Computed values

When a C_O center in Si2ON2 (disilicon dinitride oxide) (Cmc2_1, no. 36) is calculated with r2SCAN with HSE06 band edges, the number of unpaired electrons in the +2 charge state is 0.00, the number of unpaired electrons in the +1 charge state is 1, the number of unpaired electrons in the 0 charge state is 2, the number of unpaired electrons in the -1 charge state is 1 and the number of unpaired electrons in the -2 charge state is 0.00.
When cobalt dissolved at low concentration in theta-tantalum nitride (P-6m2, no. 187) is calculated with r2SCAN (remark: it replaces Ta; with a chemical potential of -1.59 eV for the replaced atom), the enthalpy of solution from the pure element is 2.01 eV.
When a Nb_Zr center in CsKZrS3 (C2/c, no. 15) (under the most favorable growth conditions for the defect) is calculated with r2SCAN+rVV10 with HSE06 band edges, the formation energy E_f of the defect with charge +1 for a Fermi level at the top of the valence band is -1.02 eV, the formation energy E_f of the defect with charge 0 for a Fermi level at the top of the valence band is 0.68 eV and the formation energy E_f of the defect with charge -1 for a Fermi level at the top of the valence band is 3.22 eV.
When the Mg_Zn–F_i pair in InGaZnO4 (IGZO) (P2/m, no. 10) (ordered arrangement of the alloy atoms) is calculated with HSE06 (remark: Mg_Zn–F_i can rearrange into a lower defect), the E(0/-) - E_VBM is 0.89 eV and the E_CBM - E(0/-) is 2.09 eV.
Experimentally, ZrC (Fm-3m) has a work function of 3.8 eV. We ran r2SCAN on cubic zirconium carbide(110) (half a layer of ZrC termination above ZrC) and found that its electron work function is 3.7 eV.
When a N_O center in RbDyO2 (R-3m, no. 166) (under the most favorable growth conditions for the defect) is calculated with r2SCAN with HSE06 band edges, the formation energy ΔEf with the Fermi level at the center of the bandgap is 2.24 eV.
When F on O's site in Sr2TiO3F2 (P4/nmm) (site 4f at 0.75 0.25 0.29, in the growth that favours it most) is calculated with r2SCAN with HSE06 band edges (remark: further charges may be stable), the formation energy E_f of the defect with charge +1 for a Fermi level at the top of the valence band is -2.72 eV and the formation energy E_f of the defect with charge 0 for a Fermi level at the top of the valence band is 0.54 eV.
When Sr3Ag4In4(100) (Immm, no. 71) (Sr3Ag4In4 termination above Sr3Ag4In4) is calculated with r2SCAN, the electron work function is 3.5 eV.